{"formula": "hexagonal GeSi", "sg": "P6₃/mmc", "xc": "DFT-PBE", "bulk elastic modulus [GPa]": 74}
{"formula": "rhombohedral GeIn₂O₆Sn", "sg": "R3", "xc": "PBE+D3", "average volume per atom [Å3/atom]": 13.3}
{"formula": "Ge6SiO8", "sg": "P63mc", "xc": "MACE-MPA-0 (machine-learned potential)", "lowest optical-branch frequency at the BZ center (negative for an imaginary mode) [cm^-1]": -105.5}
{"formula": "tetragonal KMnO₂", "sg": "I4̄2d", "xc": "DFT-PBE", "average volume per atom [Å3/atom]": 15.1}
{"formula": "orthorhombic barium iron niobate", "sg": "Amm2", "xc": "DFT-PBEsol", "magnetization M [μB per atom]": 0.43}
{"formula": "trigonal CdMg₂Sb₂", "sg": "P3̄m1", "xc": "MACE-MPA-0 (machine-learned potential)", "lowest optical-branch frequency at the BZ center (negative for an imaginary mode) [cm^-1]": 50.65}
{"formula": "rhombohedral AlO₃Ti", "sg": "R3c", "xc": "DFT (LDA)", "magnetization M [μB per atom]": 0.20}
{"formula": "tetragonal C₅Si₄Sn", "sg": "I4̄m2", "case": "+3.38% shear strain between [110] and [001]", "xc": "MACE-MPA-0+D3(BJ) (machine-learned potential)", "E(ε) − E(0) [meV per atom]": 6.644, "shear stress [GPa]": 5.572}
{"formula": "tetragonal C₂NbSi", "sg": "P4̄m2", "xc": "DFT-r2SCAN", "E_f [eV atom⁻¹]": 0.15}
{"formula": "monoclinic Cu₂Ga₂S₃Se", "sg": "C2", "case": "C2 order with 42% unlike pairs", "xc": "PET-OMat-S+D3(BJ) (machine-learned potential)", "relative energy taking the C2 atomic ordering with 50% unlike-species pairs as zero [meV per atom]": 3.866}
{"formula": "trigonal MoN₂W", "sg": "P3m1", "case": "-4.5% biaxial strain in the (0001) plane", "xc": "DFT-PBEsol", "electronic density of states near the Fermi level (within about 0.2 eV) [states/eV per atom]": 0.635, "E(ε) − E(0) [meV per atom]": 72.61, "⟨σ_∥⟩ (tension positive) [GPa]": -23.92}
{"formula": "rhombohedral In₂Pd₃", "sg": "R3̄m", "xc": "LAK", "average volume per atom [Å3/atom]": 18.8}
{"formula": "TiMoAlC", "sg": "P-3m1", "case": "+1% biaxial strain in the (0001) plane", "xc": "PET-OMat-S (machine-learned potential)", "E(ε) − E(0) [meV per atom]": 2.671, "⟨σ_∥⟩ (tension positive) [GPa]": 3.143}
{"formula": "K3Ni2F7", "sg": "I4/mmm", "xc": "DFT-r2SCAN", "maximum site-projected spin moment [Bohr magnetons]": 1.730}
{"formula": "cubic vanadium dioxide", "sg": "Fm3̄m", "xc": "TPSS", "magnetization M [μB per atom]": 0.33}
{"formula": "SiGeO4", "sg": "Cmmm", "xc": "LDA (VWN)", "computed lowest direct band-gap energy E_dir [eV]": 3.010}
{"formula": "Sr4Y2Ni2O9", "sg": "Fmmm", "xc": "PBE+U", "magnetization M [μB per atom]": 0.00}
{"formula": "YAlO3", "sg": "R-3c", "xc": "revPBE", "computed lowest direct band-gap energy E_dir [eV]": 5.113}
{"formula": "cubic tin disulfide", "sg": "Pa3̄", "xc": "MACE-MPA-0 (machine-learned potential)", "average volume per atom [Å3/atom]": 21.9}
{"formula": "CdCrTe2", "sg": "R3m", "xc": "revPBE", "magnetization M [μB per atom]": 1.00}
{"formula": "hexagonal C₄Mo₃W", "sg": "P6₃/mmc", "case": "+1.2% biaxial strain in the (0001) plane", "xc": "DFT-r2SCAN", "average volume per atom [Å3/atom]": 10.7}
{"formula": "LiAg3Cl4", "sg": "C2/m", "case": "+1.5% biaxial strain in the (001) plane", "xc": "PBE+D3(BJ)", "remark": "doubtful: the differences between the cells may be largely numerical noise or rounding", "hole effective mass m_h* harmonically averaged over directions [m₀]": 1.007}
{"formula": "Ca2ZrSnO6", "sg": "Amm2", "xc": "RPBE", "computed band gap [eV]": 2.98}
{"formula": "rhombohedral CoNi₄Si₁₀", "sg": "R3̄m", "case": "-2.4% biaxial strain in the (0001) plane", "xc": "BLYP", "electronic density of states near the Fermi level (within about 0.4 eV) [states/eV per atom]": 0.213}